{"formula": "Cu2O(100) with 5.6 bridging OH per nm² (a model of copper's native oxide)", "case": "reaction Mo(CO)6 → Mo(CO)5* + CO, 1.43 nm² cell, gas at 10 Pa", "xc": "transition-state theory on r2SCAN+rVV10", "remark": "this method missed its lab check on sticking probabilities", "log10 of the net turnover frequency in s⁻¹ at 150 °C, neglecting competing reactions": -5.4, "log10 of the net turnover frequency in s⁻¹ at 250 °C, neglecting competing reactions": -4.6, "log10 of the net turnover frequency in s⁻¹ at 350 °C, neglecting competing reactions": -3.9, "log10 of the net turnover frequency in s⁻¹ at 450 °C, neglecting competing reactions": -3.5}
{"formula": "tantalum atom replacing hafnium in a free-standing 1T-HfSe2 monolayer", "xc": "r2SCAN+rVV10", "remark": "not checked against measurements", "formation energy when neutral (from bcc Ta and hcp Hf) [eV]": 2.40}
{"formula": "corundum (aluminum oxide)", "case": "Zr_Al defect, charge -1, spin 1, about C3 symmetry, nucleus: Al with 6 O at 1.81 to 1.99 Å, 3.63 Å from the atom with the most spin, mean of 3 alike", "xc": "DD-PBE0 on HSE06 geometries", "²⁷Al quadrupolar coupling constant [MHz]": -4.48, "Voronoi spin population of the atom [electrons]": 0.004}
{"formula": "surface reaction SiOC(CH3)(CHC(CH3)(O))(ads) → acac(ads) + Si(ads) on Mo(110)", "case": "acac: acetylacetonate", "xc": "harmonic transition-state theory on RPBE//rev-vdW-DF2", "remark": "the saddle has no imaginary mode on a rigid slab", "log10 k_fwd (s⁻¹) at 200 °C": 13.0, "log10 k_fwd (s⁻¹) at 300 °C": 13.1, "log10 k_fwd (s⁻¹) at 400 °C": 13.1, "log10 of the reverse reaction rate per site in s⁻¹ at unit coverages and 300 °C": 2.9}
{"formula": "bare W(110)", "case": "reaction HfCp(NMe2)3 → C11H22HfN3* + H* (by C-H scission; HfCp(NMe2)3 = (cyclopentadienyl)tris(dimethylamido)hafnium) at a full inhibitor layer of 2,2,6,6-tetramethyl-3,5-heptanedione (enol) (bound by Hthd → C11H19O2* + ½ H2; 1.3 per nm²), less one molecule per cell,, 1.48 nm² cell", "xc": "rev-vdW-DF2//r2SCAN+rVV10", "remark": "not checked against measurements", "apparent barrier (transition state vs. separated reactants) [eV]": -1.82, "reaction barrier from the adsorbed state [eV]": 0.41, "change in transition-state energy on inhibition, inhibited minus uninhibited, most favourable site on each surface [eV]": 0.85, "reaction energy with the products still adsorbed, referenced to the separated reactants [eV]": -2.99}
{"formula": "α-cristobalite SiO2(101) slab with single (Q3) silanols at a coverage of 4.9 nm⁻²", "case": "Cl atom (in Cl2HMoOS; bonded to Mo; one of 2 alike) of the adsorbed product of the step O-MoOCl3* + H2S → O-MoOCl2(SH)* + HCl (earlier: MoOCl4 binds at O-H and loses Cl as HCl), θ = 0.61 nm⁻²", "xc": "PBEsol ΔSCF on r2SCAN+rVV10 geometries", "remark": "not checked against measurements; the product may have lower forms", "ΔE_B(Cl 2p3/2) relative to Mo-bonded Cl in MoOCl4 gas [eV]": -0.72}
{"formula": "amorphous indium zinc oxide with an atomic In:Zn ratio of 1:3", "case": "In atom (neighbours O at 2.12, 2.16, 2.21 and 2.24 Å; nearest metal Zn at 3.02 Å; 1.76 Å from the defect) with the most spin in its sphere at an O vacancy (charge +1; the missing O was bonded to 2 In and 2 Zn; nearest metals In at 1.8 Å, Zn at 2.3 Å, In at 2.6 Å, Zn at 3.2 Å and Zn at 3.3 Å)", "xc": "r²SCAN", "remark": "a learned potential made the glass; it may ionize in a larger cell; this form is never the stable one in HSE06", "s-projected atomic spin population (PAW sphere) [electrons]": 0.128, "p-orbital spin population in the atom's PAW sphere [electrons]": 0.083, "d component of the site-projected spin magnetisation (PAW sphere) [electrons]": 0.002}
{"formula": "Ta substituting for one Ti atom at a depth of 1.3 Å in Al-terminated γ-TiAl(110)", "case": "4-atom cell indexing", "xc": "BEEF-vdW on rescaled rev-vdW-DF2 geometries", "remark": "the same calculation in rev-vdW-DF2 missed its lab check on pure metals", "E_sub (Ta replacing Ti, solid Ta and Ti as references) [eV]": 0.38, "energy change on moving the impurity to this site from an equivalent site 4.2 Å below the surface [eV]": 0.07}
{"formula": "the gas-phase reaction Ti(iPr)4 → Ti(iPr)3 + iPr", "xc": "a collision-limit estimate on CCSD(T)//PBE0-D3(BJ)", "remark": "not checked against measurements", "log10(k∞,max/s⁻¹) at 200 °C": -8.0, "log10(k∞,max/s⁻¹) at 300 °C": -3.1, "log10(k∞,max/s⁻¹) at 400 °C": 0.3}
{"formula": "4H-SiC with SiO2 films on its polar faces (model 2)", "case": "C atom (bonded to 1 C at 1.69 Å and 4 Si at 1.78 to 1.88 Å; 1.7 Å from the defect's centre; 1.7 Å into the 4H-SiC from the interface at the Si face (0001) of 4H-SiC) at a C dangling bond (backed by three Si, a C adatom over a second-layer C) (charge +1; at the interface at the Si face (0001) of 4H-SiC) in a stack", "xc": "HSE06 ΔSCF", "remark": "atoms' shifts narrowly missed their lab check; one small model of the interface", "ΔBE (C 1s, same atom, with defect minus without) [eV]": 2.20}
{"formula": "Gd-doped rocksalt GaN with 4.17% of the cation sites substituted", "case": "stress-free, Ga46Gd2N48 SQS supercell, one configuration", "xc": "HSE06 on r2SCAN+rVV10 geometries", "remark": "the same calculation in r2SCAN+rVV10 missed its lab check", "total energy difference with respect to the wurtzite phase [meV per formula unit]": 896.8}
{"formula": "dissociative (e,2e) reaction of gas-phase TiCl3(NH3) leading to neutral TiCl2(NH3) and the Cl⁺ ion", "xc": "CCSD(T)//ωB97X-D3(BJ)", "remark": "not checked against measurements; some of this molecule's thresholds have a large triples correction", "0 K thermochemical threshold energy [eV]": 17.48}
{"formula": "hydrogenated a-C containing 36 atom % H (C96H54 supercell)", "case": "one He atom, bottleneck in one amorphous cell, ringed by 23 C atoms, centred 1.66 Å from the closest atom of the unperturbed matrix, shortest contact d(He–H) = 1.74 Å", "xc": "r2SCAN+rVV10", "remark": "the glass is a bond-switching model", "distance covered in the barrier-crossing hop [angstrom]": 2.9, "max. net displacement of a matrix atom in the diffusion jump [angstrom]": 0.2, "single-hop migration barrier from the shallower site (coarser settings) [eV]": 0.19, "E_TS − E(deeper site) for that single hop at coarser settings [eV]": 0.32}
{"formula": "c-indium(III) oxide", "case": "Zr_In defect, +1 charge state on the C2 indium site, excluding phonon scattering by free carriers", "xc": "HSE06 (partly with r2SCAN force constants) + T-matrix and Boltzmann transport", "remark": "the same calculation in r2SCAN missed its lab check on dopants that give free carriers; the defect's scattering is probably a little low", "phonon thermal conductivity at 300 K and a defect density of 1 × 10¹⁷ cm⁻³ [W/(m K)]": 12.8, "κ_lat(300 K) at a defect concentration of 1×10¹⁸ cm⁻³ [W/(m K)]": 12.8, "lattice thermal conductivity κ_l (300 K, 1e19 defects/cm³) [W/(m K)]": 12.7, "k_ph (300 K, defect conc. 1e20 cm⁻³) [W/(m K)]": 12.5, "lattice thermal conductivity (LTC) with 1 × 10^21 defects/cm^3 at T = 300 K [W/(m K)]": 10.8}
{"formula": "dissociative electron ionisation of isolated Ru(C2H4)(CO) (products: Ru(CO), C2H4⁺, 2 e⁻)", "xc": "ωB97M-V//ωB97X-D3(BJ)", "remark": "not checked against measurements; unsure, as CCSD(T) disagrees; a ground state's spin is unsure", "0 K thermochemical threshold energy [eV]": 11.54}
{"formula": "gas-phase dissociative ionization e⁻ + SiMeCl → SiMe + Cl⁺ + 2 e⁻", "xc": "B2GP-PLYP-D3(BJ)//ωB97X-D3(BJ)", "remark": "not checked against measurements", "0 K thermochemical threshold energy [eV]": 17.37}
{"formula": "gaseous CI2⁻", "case": "doublet, anion of: diiodomethylene", "xc": "ωB97X-D3(BJ)", "harmonic vibrational wavenumber (mode 1 of 3, in increasing order) [cm^-1]": 109, "harmonic vibrational wavenumber (mode 2 of 3, in increasing order) [cm^-1]": 439, "harmonic vibrational wavenumber (mode 3 of 3, in increasing order) [cm^-1]": 450}
{"formula": "reaction Ti(N(CH3)2)Cl* → Ti(N(CH3)2)* + Cl* on Si-terminated C54-TiSi2(111)", "xc": "harmonic transition-state theory on RPBE//rev-vdW-DF2", "log10 k_fwd (s⁻¹) at 200 °C": 7.5, "log10 k_fwd (s⁻¹) at 300 °C": 8.5, "log10 k_fwd (s⁻¹) at 400 °C": 9.3, "log10 of the reverse reaction rate per site in s⁻¹ at unit coverages and 300 °C": 11.4}
{"formula": "ZrO2:(Sr,Mo) in the polar Pca2₁ phase, on 3.12% and 3.12% of cation sites respectively", "case": "stress-free, one Zr30SrMoO64 SQS, monodomain, 1 = long axis, 3 = polarization direction with fluorite as the nonpolar reference", "xc": "HSE", "remark": "not checked against measurements", "d33 [pm/V]": -2.4, "d31 [pm/V]": -10.1, "d32 [pm/V]": -2.1, "d15 [pm/V]": -8.6, "d24 [pm/V]": 7.2, "effective piezoelectric coefficient d33,f of a clamped film along c [pm/V]": -4.87}
{"formula": "layered hexagonal (held flat) GaN with Sr on 8.33% of the cation sites and Ti on 8.33% of the cation sites", "case": "stress-free, one quasi-random Ga40Sr4Ti4N48 cell", "xc": "r2SCAN+rVV10", "mean atomic charge of Ga from Bader analysis [e]": 1.67, "mean atomic charge of Sr from Bader analysis [e]": 1.41, "mean atomic charge of Ti from Bader analysis [e]": 2.07, "mean atomic charge of N from Bader analysis [e]": -1.68}
{"formula": "initially clean monoclinic HfO2(-111) with 6.9 O per nm² each replaced by 2 Br", "case": "reaction O(surface) + 2 HBr(g) → 2 Br(surface) + H2O(g), 1.31 nm² slab cell", "xc": "HSE06//r2SCAN+rVV10", "remark": "not checked against measurements; a rebuilt layer, which a real surface needn't reach", "average ΔE of reaction over the coverage range from zero to the present coverage [eV]": -0.39, "average ΔE of reaction over the coverage range from 5.3 per nm² to the present coverage [eV]": 0.57}
{"formula": "SiC", "sg": "P63mc", "case": "Sn on Si's site at the quadruple Shockley stacking fault (4,4) on (0001), 4H polytype, Zhdanov numbers counted towards the Si face, charge 0", "xc": "r2SCAN (VASP)", "remark": "not checked against measurements", "ΔE_seg = E(site nearest fault plane) − E(bulk hexagonal site) [eV]": -0.002}
{"formula": "amorphous InGaZnO4", "case": "mean spectrum of 8 random O atoms, defect-free, quenched sample 7, 1 eV broadening, energy scale calibrated to ZnO's measured peak", "xc": "LAK with a full core hole on r2SCAN geometries", "remark": "such values missed their lab check; a learned potential made the glass", "X-ray absorption onset E_onset at the O K edge (0.25 Mb criterion) [eV]": 532.10, "centroid energy of the O K-edge absorption spectrum between 528 and 548 eV [eV]": 538.65, "oxygen K-shell absorption peak energy E_p (only peak) [eV]": 535.4}
{"formula": "gas-phase dissociation InEt3⁺ → InEt2⁺ + C2H5", "xc": "ωB97M-V//ωB97X-D3(BJ)", "remark": "not checked against measurements", "D(0 K) [eV]": 0.71}